Simulation summary

cubic perovskite PbMoO3 (Pm-3m), on the lattice of BaMoO3 by PET-MAD-S 1.6 (machine-learned potential) → K0 165 GPa
ordered Ti0.5Zr0.5C (P4/nmm, No. 129) by SevenNet-l3i5 (machine-learned potential) → K0 217 GPa
GeHfO7Y2 (Cm, No. 8) by DFT-PBE → K0 113 GPa
ordered ZrS1.5Se0.5 (P3m1, No. 156) by r2SCAN+rVV10 → K0 37 GPa
CoMoRu2 (P4/mmm, No. 123) by MACE-MPA-0 (machine-learned potential) → K0 283 GPa
NbWS3Se (P3m1) by GFN1-xTB (tight binding) → K0 54 GPa
Al6C10Hf3Zr3 (P-3m1, No. 164) by PET-OMAD-S (machine-learned potential) → K0 195 GPa
AlGaS3 (R-3, No. 148) by SevenNet-l3i5 (machine-learned potential) → K0 90 GPa
beta-CdIn2Se4 (I-4, No. 82) by MACE-MPA-0 (machine-learned potential) → K0 26 GPa
InLa2N5Sc2 (C2/m, No. 12) by PET-OMat-S (machine-learned potential) → K0 130 GPa
CdCl2 (R-3m, No. 166) by rev-vdW-DF2 → K0 22 GPa
Mg2N4SiSn (Aem2, No. 39) by MACE-MPA-0 (machine-learned potential) → K0 133 GPa